First-principles data

When Ta₃TiC₄ (Pmmm) (+1.5% uniaxial deformation along [010]) is calculated with PBE (remark: doubtful: the k-mesh, or the interpolation on it, may be too coarse), the density of states within about 0.2 eV of the Fermi energy is 0.337 states/eV per atom.